DFT results

## Cs2Au2Hg in I4/mmm, no. 139
GGA-PBE results
crystal density: 5.50 g/cm3
energy above the convex hull of competing phases: 64 meV atom⁻¹
cohesive energy: 1.77 eV per atom

## CuFeF6 in P2_1/c, no. 14
r²SCAN+U results
total magnetic moment per atom: 0.88 μ_B/atom

## CuCo2O4H in R-3m, no. 166
r²SCAN+rVV10 results
B_0: 225 GPa

## Cs2NaGaH6 in Fm-3m, no. 225
GGA-PBEsol results
total magnetic moment per atom: 0.00 μ_B/atom

## KLaTe2 in R-3m, no. 166
GGA-PBE results
E_form: -1.50 eV per atom

## MnNiRhSn in F-43m, no. 216
GGA-PBE results
E_form: -0.23 eV per atom

## Ca2PbIrO6 in P2_1, no. 4
r²SCAN results
total magnetic moment per atom: 0.00 μ_B/atom

## BaCdS2 in Pnma, no. 62
G0W0 with the Wannier-Mott model (from r²SCAN) results
G0W0-BSE energy of the first direct exciton: 2.91 eV